When CaF2 in Fm-3m (started as Immm) is calculated with PET-OMAD-S (machine-learned potential), the Poisson's ratio (Hill average) is 0.277, the longitudinal speed of sound in a polycrystal is 6.567 km/s, the transverse speed of sound in a polycrystal is 3.649 km/s and the elastic Debye temperature is 511.2 K. When it is measured, the Poisson's ratio is 0.284 (fluorite, 298 K, Hill average of single-crystal constants, pulse ultrasonic), the longitudinal speed of sound is 6.674 km/s (fluorite, 295.5 K, Hill average of single-crystal constants, pulse ultrasonic), the transverse speed of sound is 3.67 km/s (295.5 K, Hill average of single-crystal constants) and the Debye temperature is 474 K (representative value).
When the francium cadmium chloride FrCdCl₃ in Pm-3m, no. 221 is calculated with PBEsol+D3(BJ)+SOC, the Poisson's ratio (Hill average) is 0.297, the longitudinal speed of sound in a polycrystal is 3.476 km/s, the transverse speed of sound in a polycrystal is 1.866 km/s and the elastic Debye temperature is 205.5 K.
We ran GGA-PBEsol on the lutetium zinc antimonide Lu₂ZnSb in Amm2, no. 38 and found that its Poisson's ratio (Hill average) is 0.267, its longitudinal speed of sound in a polycrystal is 3.731 km/s, its transverse speed of sound in a polycrystal is 2.104 km/s and its elastic Debye temperature is 245.6 K.
We ran GGA-PBEsol on the lanthanum tungsten fluoride LaWF₆ in Fm-3m, no. 225 and found that its Poisson's ratio (Hill average) is 0.383.
When La2AgCuSi2 in P-6m2 is calculated with GGA-PBEsol, the Poisson's ratio (Hill average) is 0.281, the longitudinal speed of sound in a polycrystal is 4.757 km/s, the transverse speed of sound in a polycrystal is 2.623 km/s and the elastic Debye temperature is 311.7 K.
When MgHfPdIn in F-43m is calculated with HSE, the Poisson's ratio (Hill average) is 0.368.
We ran GGA-PBEsol on PdNiInSn intermetallic in F-43m, no. 216 and found that its Poisson's ratio (Hill average) is 0.415, its longitudinal speed of sound in a polycrystal is 3.995 km/s, its transverse speed of sound in a polycrystal is 1.521 km/s and its elastic Debye temperature is 201.8 K.
We ran GGA-PBEsol on CoNiAg in I4mm and found that its Poisson's ratio (Hill average) is 0.319, its longitudinal speed of sound in a polycrystal is 5.195 km/s, its transverse speed of sound in a polycrystal is 2.678 km/s and its elastic Debye temperature is 384.0 K.
We ran GGA-PBEsol on B3 magnesium telluride and found that its Poisson's ratio (Hill average) is 0.356, its longitudinal speed of sound in a polycrystal is 3.711 km/s, its transverse speed of sound in a polycrystal is 1.756 km/s and its elastic Debye temperature is 182.7 K.
When VIrPb intermetallic in F-43m, no. 216 is calculated with GGA-PBEsol, the Poisson's ratio (Hill average) is 0.410, the longitudinal speed of sound in a polycrystal is 3.992 km/s, the transverse speed of sound in a polycrystal is 1.561 km/s and the elastic Debye temperature is 196.9 K.
We ran GGA-PBEsol on Ba2GaSbO6 in Fm-3m and found that its Poisson's ratio (Hill average) is 0.256, its longitudinal speed of sound in a polycrystal is 6.151 km/s, its transverse speed of sound in a polycrystal is 3.525 km/s and its elastic Debye temperature is 496.1 K.
When Hf2ZnGa in Amm2 is calculated with GGA-PBEsol, the Poisson's ratio (Hill average) is 0.272, the longitudinal speed of sound in a polycrystal is 4.400 km/s, the transverse speed of sound in a polycrystal is 2.462 km/s and the elastic Debye temperature is 312.2 K.
When Ti₆PdIn intermetallic in Pm-3, no. 200 is calculated with GGA-PBEsol, the Poisson's ratio (Hill average) is 0.325, the longitudinal speed of sound in a polycrystal is 5.604 km/s, the transverse speed of sound in a polycrystal is 2.854 km/s and the elastic Debye temperature is 374.7 K.
When ScCdPd₄ intermetallic in F-43m, no. 216 is calculated with HSE, the Poisson's ratio (Hill average) is 0.338, the longitudinal speed of sound in a polycrystal is 4.639 km/s, the transverse speed of sound in a polycrystal is 2.297 km/s and the elastic Debye temperature is 297.9 K.
We ran GGA-PBEsol on MnPt₂ intermetallic in Immm, no. 71 (remark: not the ground state) and found that its Poisson's ratio (Hill average) is 0.342, its longitudinal speed of sound in a polycrystal is 4.252 km/s, its transverse speed of sound in a polycrystal is 2.085 km/s and its elastic Debye temperature is 287.3 K.
When ordered Mg₀.₂₅Cd₀.₇₅S in P-43m, no. 215 is calculated with GGA-PBEsol, the Poisson's ratio (Hill average) is 0.369, the longitudinal speed of sound in a polycrystal is 4.462 km/s, the transverse speed of sound in a polycrystal is 2.036 km/s and the elastic Debye temperature is 236.0 K.
When Zn7Al in Fm-3m is calculated with GGA-PBEsol, the Poisson's ratio (Hill average) is 0.344, the longitudinal speed of sound in a polycrystal is 4.285 km/s, the transverse speed of sound in a polycrystal is 2.092 km/s and the elastic Debye temperature is 287.2 K.
We ran GGA-PBEsol on the barium titanium tantalum oxide Ba₂TiTaO₆ in Fm-3m, no. 225 and found that its Poisson's ratio (Hill average) is 0.254, its longitudinal speed of sound in a polycrystal is 6.513 km/s, its transverse speed of sound in a polycrystal is 3.741 km/s and its elastic Debye temperature is 525.5 K.
When gallium orthotantalate in F-43m, no. 216 is calculated with WC, the Poisson's ratio (Hill average) is 0.412, the longitudinal speed of sound in a polycrystal is 5.757 km/s, the transverse speed of sound in a polycrystal is 2.225 km/s and the elastic Debye temperature is 255.7 K.
We ran GGA-PBEsol on Sc6Sn2N in Fm-3m and found that its Poisson's ratio (Hill average) is 0.282, its longitudinal speed of sound in a polycrystal is 5.445 km/s, its transverse speed of sound in a polycrystal is 2.998 km/s and its elastic Debye temperature is 369.7 K.
We ran GGA-PBEsol on Cs₂SiH₆ in Fm-3m, no. 225 and found that its Poisson's ratio (Hill average) is 0.284, its longitudinal speed of sound in a polycrystal is 3.017 km/s, its transverse speed of sound in a polycrystal is 1.658 km/s and its elastic Debye temperature is 217.6 K.
We ran SG4 on MgCu₄Tl intermetallic in F-43m, no. 216 and found that its Poisson's ratio (Hill average) is 0.367, its longitudinal speed of sound in a polycrystal is 4.022 km/s, its transverse speed of sound in a polycrystal is 1.841 km/s and its elastic Debye temperature is 254.0 K.
When Ti6PdSn in Pm-3 is calculated with GGA-PBEsol, the Poisson's ratio (Hill average) is 0.312, the longitudinal speed of sound in a polycrystal is 5.718 km/s, the transverse speed of sound in a polycrystal is 2.990 km/s and the elastic Debye temperature is 392.1 K.
When the rhenium iron boride ReFeB₂ in Amm2, no. 38 is calculated with GGA-PBEsol, the Poisson's ratio (Hill average) is 0.309, the longitudinal speed of sound in a polycrystal is 6.593 km/s, the transverse speed of sound in a polycrystal is 3.465 km/s and the elastic Debye temperature is 556.4 K.